Calculated properties

Within r²SCAN's harmonic phonons, Zn2MgS3 (Cmc21) is found to have a zero-point shift of the gap at a fixed lattice, with r2SCAN's phonons of -142 meV and a shift of the gap at 300 K at a fixed lattice, with r2SCAN's phonons of -257 meV.